Q: What does r2SCAN+rVV10 give for the band of the O-H stretch of weakly hydrogen-bonded OH bonded to Si (2 modes per cell) at the reacting site before the step O-H* + SiMe2(NMe2)2 → O-SiMe(NMe2)2* + CH4 on α-cristobalite SiO2(101) with a single-silanol density of 4.9 nm⁻² (slab model with a cell area of 1.6 nm²) (remark: such values missed their lab check in r2SCAN+rVV10)?
A: The harmonic wavenumber (intensity-weighted mean) is 3697 cm-1 and the harmonic wavenumber with D in place of H is 2693 cm-1.

Q: What does r²SCAN give for nickel at the Σ9 (221)[1-10] symmetric tilt grain boundary in fcc rhodium (solute concentration at the boundary of 1 atom/0.87 nm²) (remark: not checked against measurements; the host has moments that may be an artifact)?
A: The free-surface segregation energy from a substitutional site in bulk Rh (negative if bound) (solute at its most stable site on either fracture surface) is -0.33 eV.